{"compound": "CoSi", "space_group": "P63/mmc", "method": "DFT-PBEsol", "theoretical density [g/cm3]": 6.007, "mean nearest-neighbour distance [Å]": 2.295, "a [Å]": 3.342, "lattice parameter c [Å]": 4.975, "minimum nearest-neighbour distance for Co [Å]": 2.295, "experiment": "CoSi (cubic, P213): density = 6.65 g/cm³"}
{"compound": "CdZn3", "space_group": "I4/mmm, no. 139", "method": "DFT-r2SCAN", "theoretical density [g/cm3]": 7.841, "mean nearest-neighbour distance [Å]": 2.841, "a [Å]": 4.018, "lattice parameter c [Å]": 8.094, "avg. NN distance at the Cd site (12 neighbors) [Å]": 2.848}
{"compound": "Ba2Ge2O5S", "space_group": "Pmm2", "method": "DFT-PBE", "theoretical density [g/cm3]": 5.476, "mean nearest-neighbour distance [Å]": 2.071, "a [Å]": 4.159, "b-axis length [Å]": 7.675, "lattice parameter c [Å]": 5.053, "mean first-shell distance at the Ge site [Å]": 1.821}
{"compound": "FeHfO6Sr2", "space_group": "Fm-3m, no. 225", "system": "+0.8% biaxial strain in the (001) plane", "method": "DFT-r2SCAN", "theoretical density [g/cm3]": 6.860, "mean nearest-neighbour distance [Å]": 2.087, "minimum first-shell coordination distance d_min of Fe [Å]": 1.875, "distance from iron to the furthest atom in its first coordination sphere [Å]": 1.910, "ε_zz (z normal to the (001) plane) [%]": -0.138}
{"compound": "Ni4SiGe3", "space_group": "Cm", "method": "DFT-PBEsol", "theoretical density [g/cm3]": 7.769, "mean nearest-neighbour distance [Å]": 2.374, "a [Å]": 11.56, "b-axis length [Å]": 3.717, "lattice parameter c [Å]": 4.872, "angle between the a and c axes of the conventional cell [°]": 101.0}
{"compound": "VGa3", "space_group": "Pm-3n", "method": "DFT-PBEsol", "remark": "not the ground state; doubtful", "theoretical density [g/cm3]": 6.891, "mean nearest-neighbour distance [Å]": 2.576, "a [Å]": 5.005, "avg. NN distance at the Ga site (14 neighbors) [Å]": 2.908}
{"compound": "CoMnPd6", "space_group": "P4/mmm, no. 123", "method": "DFT-r2SCAN", "theoretical density [g/cm3]": 10.72, "mean nearest-neighbour distance [Å]": 2.726, "a [Å]": 3.860, "lattice parameter c [Å]": 7.822, "avg. NN distance at the Pd site (12 neighbors) [Å]": 2.742}
{"compound": "SSe7V4", "space_group": "P3m1, no. 156", "method": "PBE+D3(BJ)", "theoretical density [g/cm3]": 5.887, "mean nearest-neighbour distance [Å]": 2.453, "a [Å]": 3.280, "lattice parameter c [Å]": 23.88, "avg. NN distance at the V site (6 neighbors) [Å]": 2.460}
{"compound": "Si3Sn", "space_group": "R3m, no. 160", "method": "DFT-PBE", "theoretical density [g/cm3]": 3.511, "mean nearest-neighbour distance [Å]": 2.432, "a [Å]": 4.073, "lattice parameter c [Å]": 20.05, "avg. NN distance at the Sn site (4 neighbors) [Å]": 2.567}
{"compound": "2H delafossite silver cobalt oxide", "method": "DFT-PBE", "theoretical density [g/cm3]": 7.339, "mean nearest-neighbour distance [Å]": 1.980, "a [Å]": 2.891, "lattice parameter c [Å]": 12.43, "avg. NN distance at the Co site (6 neighbors) [Å]": 1.922}
{"compound": "TaIrNi", "space_group": "Pnma", "method": "DFT-PBEsol", "theoretical density [g/cm3]": 16.87, "mean nearest-neighbour distance [Å]": 2.478, "a [Å]": 5.951, "b-axis length [Å]": 3.669, "lattice parameter c [Å]": 7.788, "avg. NN distance at the Ni site (9 neighbors) [Å]": 2.551}
{"compound": "PbHfO3", "space_group": "Cm", "method": "DFT-PBE", "theoretical density [g/cm3]": 9.784, "mean nearest-neighbour distance [Å]": 2.156, "a [Å]": 14.59, "b-axis length [Å]": 3.287, "lattice parameter c [Å]": 6.142, "angle between the a and c axes of the conventional cell [°]": 91.85}
{"compound": "Mo2N3Zr", "space_group": "P-6m2, no. 187", "method": "DFT-PBE", "theoretical density [g/cm3]": 8.377, "mean nearest-neighbour distance [Å]": 2.173, "a [Å]": 2.977, "lattice parameter c [Å]": 16.79}
{"compound": "C3Ta2Zr", "space_group": "P-3m1, no. 164", "method": "DFT-r2SCAN", "theoretical density [g/cm3]": 11.56, "mean nearest-neighbour distance [Å]": 2.254, "a [Å]": 3.210, "lattice parameter c [Å]": 7.877, "avg. NN distance at the Zr site (6 neighbors) [Å]": 2.328}
{"compound": "rhombohedral KNbO3", "space_group": "R3m", "system": "started as Cc", "method": "DFT-PBE", "theoretical density [g/cm3]": 4.459, "mean nearest-neighbour distance [Å]": 2.071, "a [Å]": 5.735, "lattice parameter c [Å]": 7.060, "minimum nearest-neighbour distance for Nb [Å]": 1.893, "experiment": "KNbO3 (distorted perovskite, Amm2): density = 4.62 g/cm³"}
{"compound": "Ag6Cl8Mg", "space_group": "Fm-3m, no. 225", "system": "-0.8% biaxial strain in the (110) plane", "method": "DFT-PBEsol", "theoretical density [g/cm3]": 4.983, "mean nearest-neighbour distance [Å]": 2.609, "minimum first-shell coordination distance d_min of Cl [Å]": 2.515, "distance from chlorine to the furthest atom in its first coordination sphere [Å]": 2.743, "ε_zz (z normal to the (110) plane) [%]": 1.154}